First-principles data

| Compound | Space group | System | Theory | Remark | Result |
|---|---|---|---|---|---|
| NaMoAs2 | P-6m2 | (11-21) surface | r²SCAN+rVV10 | - | E_vac − EF 3.0 eV |
| ordered InSb0.5As0.5 | P41212, tetragonal | - | r²SCAN+rVV10 | - | ΔEf -0.2 eV atom⁻¹ |
| scandium aluminate perovskite | Pnma, orthorhombic | Cl_i center | r²SCAN+rVV10, against HSE06's band edges | - | donor energy level below the bottom of the conduction band 3.63 eV; acceptor level above the VBM 3.34 eV; deepest defect level measured from the nearest band edge 3.24 eV |
| Ho2GeO5 | P21/c | - | HSE | 4f levels left out | computed smallest direct gap 5.62 eV; computed fundamental gap including spin–orbit effects 5.60 eV |
| Ta-Ru compound TaRu3 | P-6m2, hexagonal | - | r²SCAN | - | V/N 15 Å3/atom |
| platinum iridium oxide (PtIr2O6) | P42/mnm, tetragonal | - | r²SCAN | - | V/N 11 Å3/atom |
| Mn7Pt2I14 | P-3 | - | r²SCAN+U+rVV10 | - | V/N 33 Å3/atom |
| scandium ruthenium telluride (Sc6RuTe2) | P-62m, hexagonal | - | r²SCAN+rVV10 | - | ΔEf -0.8 eV atom⁻¹ |
| sodium aluminum vanadium oxide (Na3Al2V3O12) | Ia-3d, cubic | - | GGA-PBEsol | - | ρ_calc 3.49 g/cm^3; ΔE vs. competing phases -14 meV atom⁻¹ |
| KCu6O8 | C2/m | - | r²SCAN+U+rVV10 | - | ΔEf -0.7 eV atom⁻¹ |
| Au2SiS3 | P-1, triclinic | - | r²SCAN+rVV10 | - | ΔEf -0.3 eV atom⁻¹ |
| Ba-Mg-Ga compound BaMg4Ga | Pmma, orthorhombic | (001)-oriented surface | r²SCAN | - | E_vac − EF 2.2 eV |